compound  case  method  remark  result
reaction cyclo[C(C)CCHC(CC)CHCH]* → CCHC(CC)CHCHCC* on Ru(0001) precovered with 9.8 O per nm²  1.02 nm² surface supercell  harmonic transition-state theory on RPBE//rev-vdW-DF2  the layer rearranges into a higher form than its reference, and a lower one may exist  log₁₀ of the forward rate constant k_f (s⁻¹) at 200 °C 1.0; log₁₀ of the forward rate constant k_f (s⁻¹) at 300 °C 3.3; log₁₀ of the forward rate constant k_f (s⁻¹) at 400 °C 4.9
reaction Mo(CH2CHCH2)Cp(CO)2* → MoCp(CO)2* + CH2CHCH2* on Mo(110) precovered with 1.7 CH2CHCH2 per nm²  1.75 nm² surface supercell  harmonic transition-state theory on r2SCAN+rVV10//rev-vdW-DF2  the same calculation in rev-vdW-DF2 missed its lab check on clean surfaces' barriers; an adsorbed state may be short-lived; may be too fast, as any rise to the separated fragments isn't counted  log₁₀ of the forward rate constant k_f (s⁻¹) at 200 °C 10.7; log₁₀ of the forward rate constant k_f (s⁻¹) at 300 °C 11.3; log₁₀ of the forward rate constant k_f (s⁻¹) at 400 °C 11.7
HCO* dissociation to CH* and O* on the Mo/N termination of β-Mo2N(001)  -  harmonic transition-state theory on RPBE//rev-vdW-DF2  -  log₁₀ of the forward rate constant k_f (s⁻¹) at 200 °C 2.5; log₁₀ of the forward rate constant k_f (s⁻¹) at 300 °C 4.4; log₁₀ of the forward rate constant k_f (s⁻¹) at 400 °C 5.8; log10 of the backward rate constant in site⁻¹ s⁻¹ at 300 °C and unit coverages -4.6
*Ir(CO) → *Ir + *CO on Ir(111)  -  harmonic transition-state theory on r2SCAN+rVV10//rev-vdW-DF2  the same calculation in rev-vdW-DF2 missed its lab check on barriers  log₁₀ of the forward rate constant k_f (s⁻¹) at 200 °C 7.6; log₁₀ of the forward rate constant k_f (s⁻¹) at 300 °C 8.5; log₁₀ of the forward rate constant k_f (s⁻¹) at 400 °C 9.0; log10 of the backward rate constant in site⁻¹ s⁻¹ at 300 °C and unit coverages 9.5
reaction Ti(N(CH3)2)(Cp)* → Ti(N(CH3)2)* + (Cp)* on Al-terminated γ-TiAl(110)  -  harmonic transition-state theory on optB88-vdW//rev-vdW-DF2  the same calculation in rev-vdW-DF2 missed its lab check on barriers  log₁₀ of the forward rate constant k_f (s⁻¹) at 200 °C -7.1; log₁₀ of the forward rate constant k_f (s⁻¹) at 300 °C -3.5; log₁₀ of the forward rate constant k_f (s⁻¹) at 400 °C -0.9; log10 of the backward rate constant in site⁻¹ s⁻¹ at 300 °C and unit coverages 9.2
decomposition of adsorbed CCC to adsorbed C2 and adsorbed atomic carbon on Al-terminated Al3Ta(110)  -  harmonic transition-state theory on RPBE//rev-vdW-DF2  the surface itself rearranges  log₁₀ of the forward rate constant k_f (s⁻¹) at 200 °C -19.0; log₁₀ of the forward rate constant k_f (s⁻¹) at 300 °C -13.3; log₁₀ of the forward rate constant k_f (s⁻¹) at 400 °C -9.4; log10 of the backward rate constant in site⁻¹ s⁻¹ at 300 °C and unit coverages 4.7
splitting of surface-bound C2H4 into 2 surface-bound CH2 fragments on the ruthenium/silicon-terminated (110) face of CsCl-type RuSi  -  harmonic transition-state theory on RPBE//rev-vdW-DF2  -  log₁₀ of the forward rate constant k_f (s⁻¹) at 200 °C -8.7; log₁₀ of the forward rate constant k_f (s⁻¹) at 300 °C -5.0; log₁₀ of the forward rate constant k_f (s⁻¹) at 400 °C -2.4; log10 of the backward rate constant in site⁻¹ s⁻¹ at 300 °C and unit coverages 7.7; log10 of the reaction probability per gas-surface collision at 300 °C -19.4
the reaction Rh(chd)* + O* → Rh(cyclo[CH2CHCHCHCHCH])* + OH* on Rh(211)  chd: 1,3-cyclohexadiene  harmonic transition-state theory on optB88-vdW//rev-vdW-DF2  the same calculation in rev-vdW-DF2 missed its lab check on barriers  log10 of the forward rate coefficient in s⁻¹ per surface site at 200 °C, for unit coverages of the reactants 0.8; log10 of the forward rate coefficient in s⁻¹ per surface site at 300 °C, for unit coverages of the reactants 3.0; log10 of the forward rate coefficient in s⁻¹ per surface site at 400 °C, for unit coverages of the reactants 4.6; log10 of the backward rate constant in site⁻¹ s⁻¹ at 300 °C and unit coverages -0.9
the reaction Ti(CH3)2* → Ti(CH3)* + CH3* on Si-terminated C54-TiSi2(111)  -  harmonic transition-state theory on rev-vdW-DF2  this method missed its lab check on barriers; the saddle is mainly another motion than the bond's breaking  log₁₀ of the forward rate constant k_f (s⁻¹) at 200 °C 7.9; log₁₀ of the forward rate constant k_f (s⁻¹) at 300 °C 8.8; log₁₀ of the forward rate constant k_f (s⁻¹) at 400 °C 9.4; log10 of the backward rate constant in site⁻¹ s⁻¹ at 300 °C and unit coverages 5.0
the reaction CH3CHCH* → CH3CCH* + H* on Al/Rh-terminated RhAl(110)  -  harmonic transition-state theory on optB88-vdW//rev-vdW-DF2  the same calculation in rev-vdW-DF2 missed its lab check on barriers  log₁₀ of the forward rate constant k_f (s⁻¹) at 200 °C 6.9; log₁₀ of the forward rate constant k_f (s⁻¹) at 300 °C 8.0; log₁₀ of the forward rate constant k_f (s⁻¹) at 400 °C 8.8; log10 of the backward rate constant in site⁻¹ s⁻¹ at 300 °C and unit coverages 3.5
the reaction TiNBr2* → TiNBr* + Br* on N/Ti-terminated TiN(100)  -  harmonic transition-state theory on RPBE//rev-vdW-DF2  the saddle has no imaginary mode on a rigid slab  log₁₀ of the forward rate constant k_f (s⁻¹) at 200 °C -1.0; log₁₀ of the forward rate constant k_f (s⁻¹) at 300 °C 1.4; log₁₀ of the forward rate constant k_f (s⁻¹) at 400 °C 3.1; log10 of the backward rate constant in site⁻¹ s⁻¹ at 300 °C and unit coverages 8.8
decomposition of adsorbed H2O to adsorbed OH and adsorbed H on the nitrogen-terminated (10-11) face of ε-TaN  -  harmonic transition-state theory on RPBE//rev-vdW-DF2  -  log₁₀ of the forward rate constant k_f (s⁻¹) at 200 °C 10.6; log₁₀ of the forward rate constant k_f (s⁻¹) at 300 °C 10.9; log₁₀ of the forward rate constant k_f (s⁻¹) at 400 °C 11.1; log10 of the backward rate constant in site⁻¹ s⁻¹ at 300 °C and unit coverages -3.2; log10 of the reaction probability per gas-surface collision at 300 °C 0.0
cyclo[C(CH3)(SiCl)CHCHCHCH]* → cyclo[C(CH3)(Si)CHCHCHCH]* + Cl* on Si-terminated PtSi(011) (b < a < c)  -  harmonic transition-state theory on rev-vdW-DF2  this method missed its lab check on barriers; the surface itself rearranges  log₁₀ of the forward rate constant k_f (s⁻¹) at 200 °C 9.9; log₁₀ of the forward rate constant k_f (s⁻¹) at 300 °C 10.3; log₁₀ of the forward rate constant k_f (s⁻¹) at 400 °C 10.7
reaction Rh(C2H4)2(Cp)* → Rh(C2H4)2* + (Cp)* on Si-terminated MnP-type RhSi(011) (axes b < a < c)  -  harmonic transition-state theory on optB88-vdW//rev-vdW-DF2  the same calculation in rev-vdW-DF2 missed its lab check on barriers; DFT didn't follow the whole path; the saddle is mainly another motion than the bond's breaking  log₁₀ of the forward rate constant k_f (s⁻¹) at 200 °C 8.1; log₁₀ of the forward rate constant k_f (s⁻¹) at 300 °C 9.0; log₁₀ of the forward rate constant k_f (s⁻¹) at 400 °C 9.7; log10 of the backward rate constant in site⁻¹ s⁻¹ at 300 °C and unit coverages -5.8; log10 of the reaction probability per gas-surface collision at 300 °C -0.4
the reaction Al(CH3)ClF* → Al(CH3)F* + Cl* on Al-terminated Al3Ti(110)  -  harmonic transition-state theory on rev-vdW-DF2  this method missed its lab check on barriers  log₁₀ of the forward rate constant k_f (s⁻¹) at 200 °C 10.3; log₁₀ of the forward rate constant k_f (s⁻¹) at 300 °C 10.8; log₁₀ of the forward rate constant k_f (s⁻¹) at 400 °C 11.1; log10 of the backward rate constant in site⁻¹ s⁻¹ at 300 °C and unit coverages 12.5; log10 of the reaction probability per gas-surface collision at 300 °C 0.0
HCOOH* → COOH* + H* on W(110)  -  harmonic transition-state theory on r2SCAN+rVV10//rev-vdW-DF2  the same calculation in rev-vdW-DF2 missed its lab check on barriers  log₁₀ of the forward rate constant k_f (s⁻¹) at 200 °C 10.0; log₁₀ of the forward rate constant k_f (s⁻¹) at 300 °C 10.7; log₁₀ of the forward rate constant k_f (s⁻¹) at 400 °C 11.1; log10 of the backward rate constant in site⁻¹ s⁻¹ at 300 °C and unit coverages 4.3; log10 of the reaction probability per gas-surface collision at 300 °C 0.0
the reaction CH2CHCH* → CHCHCH* + H* on Si-terminated IrSi(011) (axes b < a < c)  -  harmonic transition-state theory on r2SCAN+rVV10//rev-vdW-DF2  the same calculation in rev-vdW-DF2 missed its lab check on barriers  log₁₀ of the forward rate constant k_f (s⁻¹) at 200 °C 8.3; log₁₀ of the forward rate constant k_f (s⁻¹) at 300 °C 9.2; log₁₀ of the forward rate constant k_f (s⁻¹) at 400 °C 9.8; log10 of the backward rate constant in site⁻¹ s⁻¹ at 300 °C and unit coverages 8.1
reaction HMe-amd* → Me-amd* + H* on Al-terminated θ-CuAl2(001)  HMe-amd: N,N'-dimethylacetamidine, Me-amd: N,N'-dimethylacetamidinate  harmonic transition-state theory on optB88-vdW//rev-vdW-DF2  the same calculation in rev-vdW-DF2 missed its lab check on barriers  log₁₀ of the forward rate constant k_f (s⁻¹) at 200 °C 4.1; log₁₀ of the forward rate constant k_f (s⁻¹) at 300 °C 5.9; log₁₀ of the forward rate constant k_f (s⁻¹) at 400 °C 7.1; log10 of the backward rate constant in site⁻¹ s⁻¹ at 300 °C and unit coverages 1.5; log10 of the reaction probability per gas-surface collision at 300 °C 0.0
dissociation step *AlH2(CH3) → *AlH2 + *CH3 on the (110) facet of CoAl terminated by both Al and Co  -  harmonic transition-state theory on RPBE//rev-vdW-DF2  no saddle, as the path falls straight to the products  log₁₀ of the forward rate constant k_f (s⁻¹) at 200 °C -2.9; log₁₀ of the forward rate constant k_f (s⁻¹) at 300 °C -0.4; log₁₀ of the forward rate constant k_f (s⁻¹) at 400 °C 1.3; log10 of the backward rate constant in site⁻¹ s⁻¹ at 300 °C and unit coverages 8.5; log10 of the reaction probability per gas-surface collision at 300 °C 0.0
reaction Ru(chd)(CO)* → Ru(CO)* + chd* on Al-terminated RuAl(100)  chd: 1,3-cyclohexadiene  harmonic transition-state theory on optB88-vdW//rev-vdW-DF2  the same calculation in rev-vdW-DF2 missed its lab check on barriers; only an estimate, as no saddle converged  log₁₀ of the forward rate constant k_f (s⁻¹) at 200 °C -2.6; log₁₀ of the forward rate constant k_f (s⁻¹) at 300 °C 0.4; log₁₀ of the forward rate constant k_f (s⁻¹) at 400 °C 2.5; log10 of the backward rate constant in site⁻¹ s⁻¹ at 300 °C and unit coverages 4.0
the reaction SiHF3* → SiHF2* + F* on Ni-terminated δ-Ni2Si(100) (axes b < a < c)  -  harmonic transition-state theory on r2SCAN+rVV10//rev-vdW-DF2  the same calculation in rev-vdW-DF2 missed its lab check on barriers; it probably has a faster way to split  log₁₀ of the forward rate constant k_f (s⁻¹) at 200 °C 3.4; log₁₀ of the forward rate constant k_f (s⁻¹) at 300 °C 5.1; log₁₀ of the forward rate constant k_f (s⁻¹) at 400 °C 6.2; log10 of the backward rate constant in site⁻¹ s⁻¹ at 300 °C and unit coverages 7.5; log10 of the reaction probability per gas-surface collision at 300 °C -0.1
reaction Sc(acac)* → Sc* + acac* on Al/Sc-terminated Al3Sc(111)  acac: acetylacetonate  harmonic transition-state theory on optB88-vdW//rev-vdW-DF2  the same calculation in rev-vdW-DF2 missed its lab check on barriers; an earlier saddle may be higher  log₁₀ of the forward rate constant k_f (s⁻¹) at 200 °C -6.2; log₁₀ of the forward rate constant k_f (s⁻¹) at 300 °C -3.0; log₁₀ of the forward rate constant k_f (s⁻¹) at 400 °C -0.6; log10 of the backward rate constant in site⁻¹ s⁻¹ at 300 °C and unit coverages 8.9
elementary step *Ni(CH3C(O)CHC(CH2)O)(acac) → *Ni(acac) + *CH3C(O)CHC(CH2)O over Ni(111)  acac: acetylacetonate  harmonic transition-state theory on optB88-vdW//rev-vdW-DF2  the same calculation in rev-vdW-DF2 missed its lab check on barriers  log₁₀ of the forward rate constant k_f (s⁻¹) at 200 °C 3.4; log₁₀ of the forward rate constant k_f (s⁻¹) at 300 °C 5.2; log₁₀ of the forward rate constant k_f (s⁻¹) at 400 °C 6.4; log10 of the backward rate constant in site⁻¹ s⁻¹ at 300 °C and unit coverages 8.6
the reaction SiH3OCH3* → CH3O* + SiH3* on Si-terminated NbSi2(10-12)  -  harmonic transition-state theory on RPBE//rev-vdW-DF2  the barrier may be too low, as DFT didn't follow the whole path  log₁₀ of the forward rate constant k_f (s⁻¹) at 200 °C 10.8; log₁₀ of the forward rate constant k_f (s⁻¹) at 300 °C 11.3; log₁₀ of the forward rate constant k_f (s⁻¹) at 400 °C 11.6; log10 of the backward rate constant in site⁻¹ s⁻¹ at 300 °C and unit coverages 6.6; log10 of the reaction probability per gas-surface collision at 300 °C -4.9